DFT results

Compound; Space group; Case; Functional; Aggregate compressional wave velocity VP [km/s]; vt (polycrystal) [km/s]; θD from elastic constants [K]; experiment
HfPtSi; F4̄3m; -; PET-OMat-S (machine-learned potential); 4.847; 2.510; 314.4; -
Na₂O; Fm3̄m; -; DFT (PBE); 6.071; 3.607; 486.8; -
half-Heusler YNiBi; -; -; PET-OMAD-S (machine-learned potential); 4.179; 2.424; 286.9; -
Cd₃PbF₈; Pm3̄m; -; DFT (PBE); 4.187; 1.822; 249.9; -
Ca₃SbCl₃; Pm3̄m; -; PET-MAD-S 1.6 (machine-learned potential); 4.859; 2.922; 309.6; -
Ta2VB6; R-3m; -; DFT (PBEsol); 7.720; 4.671; 748.2; -
ordered InSb₀.₇₅As₀.₂₅; P4̄3m; -; PET-OMAD-S (machine-learned potential); 3.536; 1.909; 198.0; -
Cu3Au-type Pd₃Sn; -; on the lattice of Pd3Pb; rev-vdW-DF2; 4.084; 2.076; 267.2; -
cubic BN; -; -; DFT-LDA; 16.20; 10.60; 1930; longitudinal speed of sound = 16000 m/s (zinc blende, orientational average, inelastic X-ray scattering), transverse speed of sound = 11200 m/s (zinc blende, orientational average, inelastic X-ray scattering), Debye temperature = 1700 K (zincblende, derived from infrared spectrum, infrared spectroscopy)
YMg2B6; R-3m; -; DFT (PBEsol); 9.607; 6.021; 904.5; -
BeCu; R-3m; -; PET-OMAD-S (machine-learned potential); 5.989; 3.272; 513.5; -
Sc₂TiB₆; R3̄m; -; DFT (PBEsol); 11.39; 7.494; 1160; -